First-principles data

[r2SCAN] Be2HgZnTe4 [P3m1], (11-20) surface, 8.3 Å film: E_surf = 0.16 J/m²
[mBEEF] Lu5ScIrO12 (lutetium scandium iridium oxide) [P1, triclinic]: magnetic moment per atom = 0.16 μB/atom
[PET-OMat-S (machine-learned potential)] Ti3TaCo8 intermetallic [P-4m2, tetragonal]: C44 = 114.4 GPa, Poisson's ratio (Hill) = 0.272
[PBEsol] Hf6PtTe2 [P-62m]: C33 = 189.1 GPa, C44 = 67.43 GPa, Poisson's ratio (Hill) = 0.316, isotropic aggregate VP = 4.001 km s⁻¹, aggregate shear-wave velocity VS = 2.076 km s⁻¹, θD from the mean sound velocity = 252.6 K
[r²SCAN+rVV10] germanium monoselenide, ultrathin sheet: calculated largest gap near EF = 2.601 eV, calculated gap between the highest occupied and lowest unoccupied levels = 2.601 eV
[SevenNet-l3i5 (machine-learned potential)] Ba3Mg3Au6Zn2Cd [C2, monoclinic]: formation enthalpy = -0.58 eV/atom
[r²SCAN+rVV10] C15 ytterbium dialuminide, Ni-for-Al substitution, 1 of 16 replaced: density of electronic states g(E) within roughly 0.4 eV on either side of the Fermi level = 2.945 states/eV per atom
[r²SCAN+rVV10] Sc3FeSi3 (scandium iron silicide) [C2/m, monoclinic]: density of electronic states g(E) within roughly 0.4 eV on either side of the Fermi level = 0.586 states/eV per atom